{"compound": "gas-phase abstraction Ta((CH3)3CN)(N(CH3)2)3 + H → Ta((CH3)3CN)(CH3NCH2)(N(CH3)2)2 + H2", "method": "ωB97X-D3(BJ)", "reaction entropy at 298 K and 1 bar [J/(mol K)]": 36.4, "zero-point contribution to the reaction enthalpy [kJ/mol]": -10.8}
{"compound": "gas-phase CH3OH activation by Ir(acac) leading to the oxidative addition product IrH(CH3O)(acac)", "system": "acac: acetylacetonate", "method": "ωB97X-D3(BJ)", "reaction entropy at 298 K and 1 bar [J/(mol K)]": -160.7, "zero-point contribution to the reaction enthalpy [kJ/mol]": -2.9}
{"compound": "vapor-phase ligand metathesis of MoCl5 with Zn(C2H5)2 giving Mo(C2H5)Cl4 and Zn(C2H5)Cl", "method": "ωB97X-D3(BJ)", "reaction entropy at 298 K and 1 bar [J/(mol K)]": -12.0, "zero-point contribution to the reaction enthalpy [kJ/mol]": 3.6}
{"compound": "gas-phase oxidative addition Ru(chd)(CO)2 + HI → RuH(chd)I(CO)2", "system": "chd: 1,3-cyclohexadiene", "method": "ωB97X-D3(BJ)", "remark": "a species has a lower, rearranged form; the path may end in a higher isomer of the product", "reaction entropy at 298 K and 1 bar [J/(mol K)]": -162.9, "zero-point contribution to the reaction enthalpy [kJ/mol]": 12.7}
{"compound": "gas-phase oxidative addition NbCp(CO)3 + NH3 → NbH(NH2)Cp(CO)3", "method": "ωB97X-D3(BJ)", "reaction entropy at 298 K and 1 bar [J/(mol K)]": -151.0, "zero-point contribution to the reaction enthalpy [kJ/mol]": -3.6}
{"compound": "gas-phase reaction of RhCl(PF3) with CH4 giving the oxidative-addition product RhH(CH3)Cl(PF3)", "method": "ωB97X-D3(BJ)", "reaction entropy at 298 K and 1 bar [J/(mol K)]": -138.3, "zero-point contribution to the reaction enthalpy [kJ/mol]": 2.2}
{"compound": "vapor-phase ligand metathesis of SiH2I2 with Zn(C2H5)2 giving SiHI2CH2CH3 and ZnH(C2H5)", "method": "ωB97X-D3(BJ)", "reaction entropy at 298 K and 1 bar [J/(mol K)]": -10.7, "zero-point contribution to the reaction enthalpy [kJ/mol]": -0.9}
{"compound": "gas-phase reaction Al(CH3CH(CH3)O)(CH3)2 + Si(OH)(OSiH3)3 → Al(CH3)2(OH) + Si(OSiH3)3(OCH(CH3)2)", "system": "second reactant: a molecular model of a lone silanol; surface modeled: silica", "method": "ωB97X-D3(BJ)", "reaction entropy at 298 K and 1 bar [J/(mol K)]": -25.0, "zero-point contribution to the reaction enthalpy [kJ/mol]": 0.9}